Calculated properties

formula	symmetry	theory	remark	result	experiment
GdPd5In4	P4/m	r2SCAN	-	net magnetic moment 0.7 μB/atom	-
CeBC	Cmcm	r2SCAN	-	volume 14 Å³/atom	-
tetragonal CsN3	I4/mcm	r²SCAN+rVV10	-	density 3.46 g/cm³; energy above competing phases -20 meV/atom; cohesive energy 4.04 eV/atom	density = 3.5 g/cm³ (approximate)
K2OsO4	P-62m	HSE06	-	theoretical band gap 2.5 eV	-
VF3	Cmcm	r²SCAN+U	-	largest atomic moment 1.54 μB; magnetisation 0.39 T; lead of parallel spins over the best other order 3 meV per magnetic atom	-
Co4Be3P	I4/mmm	r2SCAN	-	net magnetic moment 0.0 μB/atom	-
MnSnO4	P2/c	PBE+U	the magnetic order is undecided	net magnetic moment 0.5 μB/atom	-
LiMnWCl6	R3	r²SCAN+U	the magnetic order is undecided	largest atomic moment 4.49 μB; magnetisation 0.11 T; lead of parallel spins over the best other order -4.5 meV per magnetic atom	-